First-principles data

Sc2SeS [R-3m]; DFT-LDA; net magnetic moment μ 0.0 μB per atom
Cu2S [Cmcm]; DFT (r2SCAN); net magnetic moment μ 0.0 μB per atom
Sc$_2$Ga$_4$O$_9$ [No. 12]; hybrid DFT (HSE06); net magnetic moment μ 0.0 μB per atom
B$_3$AsO$_6$ [No. 205]; DFT (r2SCAN); net magnetic moment μ 0.0 μB per atom
In$_2$Ti$_2$O$_7$ [No. 227]; DFT (r2SCAN); net magnetic moment μ 0.0 μB per atom
LaYN$_2$ [No. 33]; DFT (r2SCAN); net magnetic moment μ 0.0 μB per atom
Mo2 O36 Ru1 Sc17 Ta1 [P1, no. 1]; DFT (r2SCAN) (remark: the magnetic order is undecided); net magnetic moment μ 0.0 μB per atom
YTa3C4 [R-3m]; DFT (PBEsol); net magnetic moment μ 0.0 μB per atom
Ba$_7$LaCo$_3$FeMo$_4$O$_{24}$ [No. 160]; DFT (r2SCAN); net magnetic moment μ 0.3 μB per atom
CsFeTi$_2$O$_6$ [No. 71]; r2SCAN+U; net magnetic moment μ 0.0 μB per atom
Pt$_7$Si$_2$Bi [No. 139]; DFT (r2SCAN); net magnetic moment μ 0.0 μB per atom
Pr$_2$TeSe$_2$ [No. 62]; DFT (r2SCAN) (remark: 4f moments left out); net magnetic moment μ 0.0 μB per atom
MoRe$_3$C$_2$ [No. 187]; DFT (r2SCAN); net magnetic moment μ 0.0 μB per atom
Ag$_{16}$In$_{16}$TeSe$_{16}$S$_{15}$ [No. 3]; HSEsol; net magnetic moment μ 0.0 μB per atom
KSc$_4$Zr$_4$Nb$_2$C$_9$F$_2$ [No. 166]; r2SCAN+rVV10; net magnetic moment μ 0.0 μB per atom
KPb$_3$SnV$_3$O$_{12}$ [No. 147]; DFT (r2SCAN); net magnetic moment μ 0.0 μB per atom
CoV3O9 [C2/c]; DFT (r2SCAN); net magnetic moment μ 0.0 μB per atom
Ta2Pt2C [P-3m1]; DFT (r2SCAN); net magnetic moment μ 0.0 μB per atom
TlBa$_{22}$BiTh$_8$S$_{56}$ [No. 8]; r2SCAN+rVV10; net magnetic moment μ 0.0 μB per atom
Zn15Hf16GeO48 [R3]; DFT (r2SCAN); net magnetic moment μ 0.0 μB per atom
LaTiTaO$_6$ [No. 149]; DFT (r2SCAN); net magnetic moment μ 0.0 μB per atom
Mo$_3$ReSi$_8$ [No. 31]; DFT (r2SCAN); net magnetic moment μ 0.0 μB per atom
BaWS4 [Pnma]; r2SCAN+rVV10; net magnetic moment μ 0.0 μB per atom
ScW$_3$B$_4$ [No. 38]; DFT (PBEsol); net magnetic moment μ 0.0 μB per atom